According to harmonic transition-state theory on r2SCAN+rVV10//rev-vdW-DF2, the reaction Mo(C6H6)2* → Mo(cyclo[CCHCHCHCHCH])(C6H6)* + H* on Si-terminated tetragonal MoSi2(112) precovered with 4.8 I per nm² (1.65 nm² cell) (remark: the same calculation in rev-vdW-DF2 missed its lab check on clean surfaces' barriers; the surface itself rearranges; the layer rearranges into a higher form than its reference, and a lower one may exist; any barrier to entering the layer is left out; only an estimate, as no saddle converged; may be too fast, as any rise to the separated fragments isn't counted) has a common logarithm of the reaction probability per surface collision from the gas phase at 300 °C, layer blocking not included of -2.3. At the harmonic transition-state theory on rev-vdW-DF2 level, the reaction HCOOH* → HCOO* + H* on Ir(111) precovered with 1.9 (Cp) per nm² (1.61 nm² cell) (remark: this method missed its lab check on clean surfaces' barriers; the layer has a lower arrangement that the search missed; any barrier to entering the layer is left out) shows a common logarithm of the reaction probability per surface collision from the gas phase at 300 °C, layer blocking not included of 0.0. According to harmonic transition-state theory on rev-vdW-DF2, the reaction H2O2* → OOH* + H* on Rh(111) precovered with 1.9 (EtCp) per nm² (1.57 nm² cell) (remark: this method missed its lab check on clean surfaces' barriers; any barrier to entering the layer is left out; may be too fast, as any rise to the separated fragments isn't counted; a reactant or product has no intact minimum) has a common logarithm of the reaction probability per surface collision from the gas phase at 300 °C, layer blocking not included of -0.5. According to harmonic transition-state theory on rev-vdW-DF2, Cp2MoH2(ads) → CpMoH2(ads) + Cp(ads) on Mo(110) with 11.4 O/nm² preadsorbed (1.75 nm² cell) (remark: this method missed its lab check on clean surfaces' barriers; the layer has a lower arrangement that the search missed; the barrier may be far too high, as the path may not begin at the reactant's lowest pose; the saddle has no imaginary mode on a rigid slab; the layer rearranges into a higher form than its reference, and a lower one may exist; may be too fast, as any rise to the separated fragments isn't counted) has a common logarithm of the reaction probability per surface collision from the gas phase at 300 °C, layer blocking not included of 0.0. At the harmonic transition-state theory on RPBE//rev-vdW-DF2 level, the reaction SiH2I2* → SiHI2* + H* on Si-terminated C54-TiSi2(111) precovered with 15.4 F per nm² (1.36 nm² cell) (remark: the layer has a lower arrangement that the search missed; the surface itself rearranges; counts from the reactant's rearranged layer; the top may be too high, as its layer is in a higher form than the reactant's; may include a further rebuilding of the surface) shows a common logarithm of the reaction probability per surface collision from the gas phase at 300 °C, layer blocking not included of -17.5. According to harmonic transition-state theory on RPBE//rev-vdW-DF2, the reaction SiH3Cl* → SiH2Cl* + H* on Si-terminated PtSi(011) (axes b < a < c) precovered with 3.8 CH3 per nm² (1.58 nm² cell) (remark: any barrier to entering the layer is left out) has a common logarithm of the reaction probability per surface collision from the gas phase at 300 °C, layer blocking not included of -6.7. At the harmonic transition-state theory on RPBE//rev-vdW-DF2 level, Al(C2H5)3* ⟶ Al(C2H5)2* + C2H5* on Al/Sc-terminated Al3Sc(111) with a N(CH3)2 areal density of 3.4 per nm² (1.16 nm² cell) (remark: the layer rearranges into a higher form than its reference, and a lower one may exist; any barrier to entering the layer is left out; may be too fast, as any rise to the separated fragments isn't counted) shows a common logarithm of the reaction probability per surface collision from the gas phase at 300 °C, layer blocking not included of -32.8. According to harmonic transition-state theory on RPBE//rev-vdW-DF2, the reaction Ru(Me-amd)2(CO)2* → Ru(Me-amd)2(CO)* + CO* on Ru(0001) precovered with 4.4 C2H5 per nm² (1.59 nm² cell, Me-amd: N,N'-dimethylacetamidinate) (remark: the barrier may be too high, as the path starts above the reactants' lowest state; the layer rearranges into a higher form than its reference, and a lower one may exist; the search may have missed a lower arrangement of the layer; may be too fast, as any rise to the separated fragments isn't counted) has a common logarithm of the reaction probability per surface collision from the gas phase at 300 °C, layer blocking not included of -39.7. At the harmonic transition-state theory on optB88-vdW//rev-vdW-DF2 level, RuCl4* → RuCl3* + Cl* over RuSi(110) in the CsCl structure type, Ru/Si-terminated, carrying 7.2 CH3/nm² (0.97 nm² cell) (remark: the same calculation in rev-vdW-DF2 missed its lab check on clean surfaces' barriers; the saddle has no imaginary mode on a rigid slab; the surface itself rearranges; the layer rearranges into a higher form than its reference, and a lower one may exist; may be too fast, as any rise to the separated fragments isn't counted) shows a common logarithm of the reaction probability per surface collision from the gas phase at 300 °C, layer blocking not included of -0.3. According to harmonic transition-state theory on rev-vdW-DF2, the reaction Si3H8* → SiH3SiH2* + SiH3* on Si-terminated TaSi2(10-12) precovered with 7.9 CH3O per nm² (1.53 nm² cell) (remark: this method missed its lab check on clean surfaces' barriers; the layer has a lower arrangement that the search missed; the surface itself rearranges; counts from the reactant's rearranged layer; the top may be too high, as its layer is in a higher form than the reactant's; the search may have missed a lower arrangement of the layer; may include a further rebuilding of the surface; getting through the layer probably has a higher barrier; only an estimate, as no saddle converged) has a common logarithm of the reaction probability per surface collision from the gas phase at 300 °C, layer blocking not included of -16.5. At the harmonic transition-state theory on r2SCAN+rVV10//rev-vdW-DF2 level, the reaction Rh(CH2CHCH2)(CO)2* → Rh(CO)2* + CH2CHCH2* on Si-terminated MnP-type RhSi(011) (axes b < a < c) precovered with 7.6 I per nm² (1.58 nm² cell) (remark: the same calculation in rev-vdW-DF2 missed its lab check on clean surfaces' barriers; the surface itself rearranges; the layer rearranges into a higher form than its reference, and a lower one may exist; only an estimate, as no saddle converged; may be too fast, as any rise to the separated fragments isn't counted) shows a common logarithm of the reaction probability per surface collision from the gas phase at 300 °C, layer blocking not included of -25.8. According to harmonic transition-state theory on r2SCAN+rVV10//rev-vdW-DF2, SiHCl3* ⟶ SiCl3* + H* on a 5.1 nm⁻² F-precovered, Si-terminated IrSi(011) surface (b < a < c) (1.57 nm² cell) (remark: the same calculation in rev-vdW-DF2 missed its lab check on clean surfaces' barriers; any barrier to entering the layer is left out; may be too fast, as any rise to the separated fragments isn't counted) has a common logarithm of the reaction probability per surface collision from the gas phase at 300 °C, layer blocking not included of -2.3. At the harmonic transition-state theory on RPBE//rev-vdW-DF2 level, the reaction Co(acac)2* → Co(acac)* + acac* on Co/Si-terminated CoSi(100) precovered with 3.8 I per nm² (1.56 nm² cell, acac: acetylacetonate) (remark: the surface itself rearranges; the search may have missed a lower arrangement of the layer; a lower path may have been missed; only an estimate, as no saddle converged; may be too fast, as any rise to the separated fragments isn't counted) shows a common logarithm of the reaction probability per surface collision from the gas phase at 300 °C, layer blocking not included of -20.1. According to harmonic transition-state theory on rev-vdW-DF2, the reaction WOCl4* → WCl4* + O* on Si-terminated tetragonal WSi2(112) precovered with 3.2 N(CH3)2 per nm² (1.24 nm² cell) (remark: this method missed its lab check on clean surfaces' barriers; the barrier may be far too high, as the path may not begin at the reactant's lowest pose; the surface itself rearranges; the path may rise further; any barrier to entering the layer is left out; only an estimate, as no saddle converged; may be too fast, as any rise to the separated fragments isn't counted) has a common logarithm of the reaction probability per surface collision from the gas phase at 300 °C, layer blocking not included of -0.2. According to harmonic transition-state theory on RPBE//rev-vdW-DF2, the reaction MoCl4* → MoCl3* + Cl* on Si-terminated Mo3Si(110) precovered with 7.4 Cl per nm² (1.35 nm² cell) (remark: the layer rearranges into a higher form than its reference, and a lower one may exist; any barrier to entering the layer is left out; may be too fast, as any rise to the separated fragments isn't counted) has a common logarithm of the reaction probability per surface collision from the gas phase at 300 °C, layer blocking not included of -29.8. At the harmonic transition-state theory on RPBE//rev-vdW-DF2 level, the reaction Cu(P(CH3)3)(acac)* → Cu(acac)* + P(CH3)3* on Al-terminated θ-CuAl2(001) precovered with 5.5 CH3 per nm² (1.83 nm² cell, acac: acetylacetonate) (remark: the saddle has no imaginary mode on a rigid slab; the surface itself rearranges; the layer rearranges into a higher form than its reference, and a lower one may exist; may be too fast, as any rise to the separated fragments isn't counted; further bonds break past the saddle) shows a common logarithm of the reaction probability per surface collision from the gas phase at 300 °C, layer blocking not included of -31.8. According to harmonic transition-state theory on optB88-vdW//rev-vdW-DF2, the reaction Si3H8* → SiH3SiH2SiH2* + H* on Si-terminated NbSi2(10-12) precovered with 5.2 I per nm² (1.53 nm² cell) (remark: the same calculation in rev-vdW-DF2 missed its lab check on clean surfaces' barriers; the surface itself rearranges; the layer rearranges into a higher form than its reference, and a lower one may exist; any barrier to entering the layer is left out; no saddle, as the path falls straight to the products) has a common logarithm of the reaction probability per surface collision from the gas phase at 300 °C, layer blocking not included of -1.4. According to harmonic transition-state theory on rev-vdW-DF2, the reaction SiCl4* → SiCl3* + Cl* on Ni-terminated δ-Ni2Si(100) (axes b < a < c) precovered with 5.7 Cl per nm² (1.05 nm² cell) (remark: this method missed its lab check on clean surfaces' barriers; any barrier to entering the layer is left out; DFT didn't follow the whole path; may be too fast, as any rise to the separated fragments isn't counted) has a common logarithm of the reaction probability per surface collision from the gas phase at 300 °C, layer blocking not included of -4.7. At the harmonic transition-state theory on optB88-vdW//rev-vdW-DF2 level, the reaction SiH3CH3* → CH3* + SiH3* on Si-terminated NiSi2(111) precovered with 9.5 Cl per nm² (1.15 nm² cell) (remark: the same calculation in rev-vdW-DF2 missed its lab check on clean surfaces' barriers; the barrier may be too high, as the path starts above the reactants' lowest state; the surface itself rearranges; the layer rearranges into a higher form than its reference, and a lower one may exist) shows a common logarithm of the reaction probability per surface collision from the gas phase at 300 °C, layer blocking not included of -27.9. According to harmonic transition-state theory on r2SCAN+rVV10//rev-vdW-DF2, the dissociation of adsorbed AlH(CH3)2 into adsorbed Al(CH3)2 and adsorbed H on the Al-terminated (100) surface of RuAl precovered with 3.1 cyclopentadienyl (Cp) per nm² (1.61 nm² cell) (remark: the same calculation in rev-vdW-DF2 missed its lab check on clean surfaces' barriers; any barrier to entering the layer is left out) has a common logarithm of the reaction probability per surface collision from the gas phase at 300 °C, layer blocking not included of -4.4.